Q: What does GGA-PBEsol give for AlYCO (No. 166)?
A: The E_form is -1.70 eV/atom.

Q: What does BEEF-vdW give for ScSbSeTe2 (No. 12)?
A: The volume is 32.3 Å^3/atom.

Task: estimate the PET-OMAD-S+D3(BJ) (machine-learned potential) result for yttrium orthoniobate (No. 141) (+3% [100]/[001] shear strain).
Answer: energy relative to the unstrained structure 1.233 meV/atom and τ 0.901 GPa

Q: What does r2SCAN meta-GGA give for Cs2SeI4 (No. 139)?
A: The volume is 52.8 Å^3/atom.

Task: estimate the r2SCAN meta-GGA result for SrMg2P2 (P-3m1).
Answer: lowest zone-center optical phonon frequency (negative if imaginary) 129.7 cm^-1, average lattice thermal conductivity at room temperature 7.650 W/(m K), lattice contribution to the thermal conductivity normal to the c axis at room temperature 8.230 W/(m K), lattice contribution to the c-axis thermal conductivity at room temperature 6.488 W/(m K) and κl,avg (300 K, no isotope scattering) 7.762 W/(m K)

Task: estimate the r2SCAN meta-GGA result for Zn3Pb3Se5Te (No. 156).
Answer: orientationally averaged effective hole mass (harmonic average) 0.373 m₀

Q: What does HSE06 hybrid DFT give for GaMnTi (No. 107)?
A: The C13 is 123.7 GPa, the C33 is 202.2 GPa, the C44 is 124.8 GPa, the Poisson's ratio (Voigt–Reuss–Hill average) is 0.247, the longitudinal wave velocity of the polycrystalline aggregate is 6.552 km s⁻¹ and the transverse wave speed cT in a polycrystalline solid is 3.798 km s⁻¹.

Q: What does PET-OMAD-S (machine-learned potential) give for PbMg2S3 (No. 164) (under biaxial strain of +1% in the (0001) plane)?
A: The volume is 20.3 Å^3/atom.

Task: estimate the WC result for Ga2InN3 (No. 119).
Answer: computed minimum direct band gap 0.591 eV

Q: What does MACE-MPA-0 (machine-learned potential) give for BiCa2SbO6 (No. 148)?
A: The VRH shear modulus G is 57.17 GPa, the Hill-averaged Young's modulus is 148.0 GPa, the C11 is 222.8 GPa, the C12 is 104.7 GPa, the C13 is 69.38 GPa and the C33 is 166.9 GPa.

Task: estimate the r2SCAN meta-GGA result for SnLa2SrO6 (No. 146) (at the lattice parameters of CaLa2SnO6).
Answer: average nearest-neighbor distance ⟨dNN⟩ 2.131 Å and average distance from the Sr site to its 6 nearest neighbors 2.373 Å

Q: What does TPSS give for CdLi2SiSe3Te (No. 8) (remark: doubtful)?
A: The orientationally averaged effective hole mass (harmonic average) is 1.002 m₀.

Task: estimate the PET-OMat-S (machine-learned potential) result for MoNb5 (No. 123) (remark: without LO-TO splitting).
Answer: highest-frequency Γ mode without LO–TO splitting 234 cm^-1

Q: What does SevenNet-0 (machine-learned potential) give for Mg8Ir2MnCu (P422) (remark: not the ground state)?
A: The VRH shear modulus G is 9.24 GPa, the Hill-averaged Young's modulus is 26.15 GPa, the maximum zone-centre phonon frequency ω_max of the modelled cell is 261.3 cm^-1, the mixing energy relative to Mg4IrCu and Mg4IrMn in the I422 structure is -9.879 meV/atom and the Poisson's ratio (Voigt–Reuss–Hill average) is 0.416.

Q: What does HSE06 hybrid DFT give for GaScO3 (No. 167)?
A: The E_form is -2.66 eV/atom.

Task: estimate the r2SCAN+SOC result for Ca2PtCu3 (R-3m).
Answer: density of states within about 0.2 eV of the Fermi energy 0.444 states/eV per atom